DFT results

* CsRbTc2F12 [R-3m]: r2SCAN density 3.913 g/cm³, mean distance to the nearest neighbour 2.018 Å, lattice constant a 7.815 Å, mean distance from Cs to its 12 nearest neighbours 3.142 Å
* NiFeCaAs2(100) slab [I-4m2, No. 119], 6.0 Å slab: WC (remark: not the ground state) net magnetic moment 0.48 μB/atom
* Sc4Te3Se [C2/m]: r2SCAN density 5.468 g/cm³, mean distance to the nearest neighbour 2.827 Å, lattice constant a 28.25 Å, lattice constant b 4.029 Å, lattice constant c 7.062 Å, β of the conventional cell 104.2 °
* Cu7Zn [Fm-3m], neutral Cu-on-Zn antisite, 32-atom cell, Cu-rich: r2SCAN formation energy -0.06 eV
* Cs2PbCl2At2 [I4/mmm], neutral Cl vacancy, 35-atom cell: r2SCAN mean outward shift of the defect site's first shell of neighbours -0.537 Å, largest shift of a host atom 0.537 Å
* CoIr3 [Imm2, No. 44]: vdW-DF-C09 net magnetic moment 0.57 μB/atom
* CrMgF6 [P312, No. 149]: PET-OMat-S (machine-learned potential) (remark: without LO-TO splitting) highest zone-center phonon frequency 592 cm-1
* BiAg5Te6 [C2/m, No. 12], neutral Bi-on-Te antisite (site 2 of 2), 36-atom cell, μ_i = μ_i(pure element): TM (remark: doubtful: it includes the strain energy of another functional's geometry) formation energy 0.31 eV
* HgAg2GeTe4 [I-4, No. 82]: PET-OMAD-S (machine-learned potential) bulk modulus 44 GPa
* Au2VNb2 [I4/mmm, No. 139], neutral Nb-on-Au antisite, 25-atom supercell: HSE06 density of states within about 0.4 eV of the Fermi level 0.576 states/eV per atom
* Mo2Se3Te [Pm], sheet, 1 layer: MACE-MPA-0 (machine-learned potential) (remark: doubtful: it includes the strain energy of another functional's geometry) formation energy -0.52 eV/atom
* Ga2Ca2O5 [Ima2, No. 46], Cu at the Ga position (6-fold site), substitution level 1/8: HSE06 lattice constant a 14.83 Å, lattice constant b 5.534 Å, lattice constant c 5.305 Å, mean distance from the doped site to its 6 nearest neighbours 2.049 Å, change in volume per atom -0.093 %